First-principles data

| compound | space group | case | theory | remark | result |
|---|---|---|---|---|---|
| Ba₂Nb₂O₇ | #36 | conduction electrons | HSE06+SOC | - | absolute Seebeck coefficient S(T = 300 K) at doping level N = 1e+18 cm⁻³ -558 μV K⁻¹; absolute Seebeck coefficient S(T = 300 K) at doping level N = 1e+19 cm⁻³ -361 μV K⁻¹; absolute Seebeck coefficient S(T = 300 K) at doping level N = 1e+20 cm⁻³ -175 μV K⁻¹; absolute Seebeck coefficient S(T = 300 K) at doping level N = 1e+21 cm⁻³ -68 μV K⁻¹ |
| NaNbN₂ | #166 | conduction electrons | HSE06+SOC | - | absolute Seebeck coefficient S(T = 300 K) at doping level N = 1e+18 cm⁻³ -548 μV K⁻¹; absolute Seebeck coefficient S(T = 300 K) at doping level N = 1e+19 cm⁻³ -351 μV K⁻¹; absolute Seebeck coefficient S(T = 300 K) at doping level N = 1e+20 cm⁻³ -168 μV K⁻¹; absolute Seebeck coefficient S(T = 300 K) at doping level N = 1e+21 cm⁻³ -53 μV K⁻¹ |
| Ag₅(PO₄)F₂ | #38 | conduction electrons | r2SCAN+SOC | The undoped crystal's own electrons and holes change the coefficient by 10 μV/K or more up to 10¹⁹ per cm³ at 600 K and up to 10¹⁹ at 900 K, and the second set's often at heavier doping and lower temperature too. Those values hang on the gap, and on giving electrons and holes the same relaxation time. r2SCAN usually makes a gap too narrow. HSE06 gives these bands a gap of 1.47 eV | absolute Seebeck coefficient S(T = 300 K) at doping level N = 1e+18 cm⁻³ -393 μV K⁻¹; absolute Seebeck coefficient S(T = 300 K) at doping level N = 1e+19 cm⁻³ -204 μV K⁻¹; absolute Seebeck coefficient S(T = 300 K) at doping level N = 1e+20 cm⁻³ -64 μV K⁻¹ |
| NaSr₃Be₃(BO₃)₃F₄ | #160 | conduction electrons | HSE06+SOC | - | absolute Seebeck coefficient S(T = 300 K) at doping level N = 1e+18 cm⁻³ -411 μV K⁻¹; absolute Seebeck coefficient S(T = 300 K) at doping level N = 1e+19 cm⁻³ -220 μV K⁻¹; absolute Seebeck coefficient S(T = 300 K) at doping level N = 1e+20 cm⁻³ -72 μV K⁻¹ |